Calculations on orthorhombic GaNi₂Ca₂C (100) (space group Immm) (film thickness 6.0 Å) with r2SCAN yield a surface energy γ of 1.42 J m-2.

With r2SCAN+rVV10, we obtain for orthorhombic W₂Nb (100) (space group Cmmm) (film thickness 8.0 Å) (remark: doubtful: it includes the strain energy of another functional's geometry) a surface energy γ of 4.12 J m-2.

With SevenNet-l3i5 (machine-learned potential), we obtain for the (11-20) surface of Pd2AuAgSn4 (space group P-3m1) (10.4 Å film) a surface energy γ of 0.61 J m-2.

With SOGGA, we obtain for tetragonal VO₂ (100) (space group I4/m) (film thickness 5.0 Å) (remark: doubtful: it includes the strain energy of another functional's geometry) a surface energy γ of 0.55 J m-2.